formula	system	theory	remark	adsorption energy before reaction (negative if bound) [eV]	reaction energy (from the separated reactants to the product) [eV]
β-Si3N4(0001) with 6.0 Cl and 6.0 NH per nm²	etch step (*N)2(*NH)SiCl + HF(g) → (*N)(*NH)SiClF + *NH (HF breaking the Si-N back bond (to *N)), 1.50 nm² cell	HSE06-D3(BJ)//r2SCAN+rVV10 with a ωB97M-V cluster correction	not checked against measurements	-0.15	0.17